crystal & symmetry & method & calculated direct gap E$_{g}$,dir [eV] \\
\hline
GaCuMg$_{2}$S$_{4}$ & I$\bar{4}$2m & BEEF-vdW & 1.617 \\